Simulation summary

1. hexagonal Mg₁₄NbBi (P6̄m2): r²SCAN+SOC N(E) within ~0.4 eV of EF 0.463 states/eV per atom
2. rhombohedral CaAuBi (R3̄m), neutral Bi vacancy (V_Bi), 24-atom cell: DFT-r2SCAN N(E) within ~0.4 eV of EF 0.176 states/eV per atom
3. MgPtPd2 (P4/mmm): DFT-HSE06 N(E) within ~0.4 eV of EF 0.587 states/eV per atom
4. cubic TaNb₃Co₁₂ (Im3̄m): MS1 N(E) within ~0.4 eV of EF 0.634 states/eV per atom
5. trigonal YPt₂Al₃ (P3̄m1), Sn-on-Al substitution (Sn_Al), 1 in 27: HISS N(E) within ~0.4 eV of EF 0.285 states/eV per atom
6. Nb2MoVS8 (P-6m2): HSE06+D3(BJ) N(E) within ~0.4 eV of EF 0.161 states/eV per atom, spin polarization ratio near the Fermi energy -49.50 %, G_Hill 39.62 GPa, isotropic Young's modulus in the Voigt–Reuss–Hill (VRH) scheme 98.57 GPa, c11 203.8 GPa, c12 64.18 GPa
7. La2Pd4ZnAl3 (C222), Tl substituting for Al (4-fold site), 1 in 9: DFT-r2SCAN N(E) within ~0.4 eV of EF 0.630 states/eV per atom
8. orthorhombic Sc₄CSeS (Imma): mTASK N(E) within ~0.4 eV of EF 0.433 states/eV per atom
9. orthorhombic TiAuZnGa (Pmmm): HISS N(E) within ~0.4 eV of EF 0.422 states/eV per atom
10. monoclinic HfZrTiNi₄As₄ (Pm), Ta-on-Ti substitution (Ta_Ti), 1 in 4: DFT-PBEsol N(E) within ~0.4 eV of EF 0.423 states/eV per atom
11. monoclinic Ba₅Sr₅Mg₂ (C2/m), Sc-on-Sr substitution (Sc_Sr) (13-fold site), 1 in 15: WC N(E) within ~0.4 eV of EF 1.286 states/eV per atom
12. tetragonal Hf₂TiCrN₄ (I4̄m2), Fe-on-Cr substitution (Fe_Cr), 1 in 4: DFT-r2SCAN (remark: doubtful) N(E) within ~0.4 eV of EF 0.359 states/eV per atom, total spin moment per cell 12.71 Bohr magnetons, largest atomic spin magnetic moment 3.221 Bohr magnetons
13. hexagonal Rh₃Co₇ (P6̄m2), Ru-on-Co substitution (Ru_Co) (site 2 of 4), 14.3% Ru: DFT-r2SCAN N(E) within ~0.4 eV of EF 0.904 states/eV per atom, spin polarization ratio near the Fermi energy -34.78 %, total spin moment per cell 13.33 Bohr magnetons, largest atomic spin magnetic moment 2.039 Bohr magnetons
14. trigonal Hf₂TaC₂N (P3m1): rMS-RPBEl N(E) within ~0.4 eV of EF 0.264 states/eV per atom
15. U3Pd2PtIn3 (P-6): HSE12 N(E) within ~0.4 eV of EF 0.390 states/eV per atom, spin polarization ratio near the Fermi energy 10.71 %, largest atomic spin magnetic moment 2.042 Bohr magnetons
16. TiMo3N4 (P63/mmc), O substituting for N (next to 6 Mo), 1 in 16: DFT-HSE06 N(E) within ~0.4 eV of EF 0.392 states/eV per atom